Ti6BSb2 (space group P-62m) by DFT (r2SCAN) -> density of electronic states g(E) within roughly 0.2 eV on either side of the Fermi level 0.415 states/eV per atom
As3PS6 (space group Pm) by HSE12s -> calculated minimum direct band gap 1.281 eV
Sc4Zn3Mg (space group R-3m), using the Sc4Zn3Al cell parameters by DFT-PBEsol -> basal-plane resistivity due to electron-phonon scattering at 300 K 41.47 micro-ohm cm, c-axis resistivity due to electron-phonon scattering at 300 K 39.57 micro-ohm cm, λep 0.277, 300 K electron mean free path 3.947 nm
Mg2Be2SSe3 (space group P3m1) by TM -> hole effective mass (harmonic mean over directions) 0.611 m_e
Zr3W3Ge2Si (space group P-62m) by DFT (r2SCAN) -> volumetric mass density 10.76 g/cm^3, ⟨dNN⟩ 2.653 Å, length of lattice vector a 7.138 Å, length of lattice vector c 3.494 Å, average Zr-site bond length (13 nearest neighbors) 3.020 Å
Cd3HgSe2Te2 (space group P3m1) by MS2 (remark: doubtful: it includes the strain energy of another functional's geometry) -> ΔHf -0.40 eV/atom
Mg2SnSe4 (space group I-42m) by r2SCAN+SOC -> hole effective mass (harmonic mean over directions) 0.557 m_e
AgZn2AlTe4 (space group I-42m) by PET-OMat-S (machine-learned potential) -> single-crystal elastic constant C44 24.74 GPa, VRH Poisson's ratio 0.309, longitudinal acoustic velocity (polycrystalline average) 3.547 km s⁻¹, polycrystalline shear wave velocity 1.865 km s⁻¹, elastic-constant Debye temperature TD 198.8 K
NbMn (space group Pm-3m) by hybrid DFT (HSE06) -> compression modulus 235 GPa
Ir2NiSi6 (space group P-3m1) by DFT (r2SCAN) -> ΔHf -0.48 eV/atom
Nb3CrC4 (space group Pm-3m), (001)-plane biaxial strain: -2% by DFT (r2SCAN) -> V/N 10.5 A^3/atom
Zn4Cu (space group I4/mmm), using the Pt4Cu cell parameters by MACE-MPA-0 (machine-learned potential) -> lowest zone-centre optic mode frequency (negative when imaginary) 43.94 cm⁻¹